Simulation summary

compound & symmetry & functional & G [GPa] & Young's modulus E [GPa] \\
\hline
SrMgVP2O8 & P-1 & r²SCAN+U & 42 & 107 \\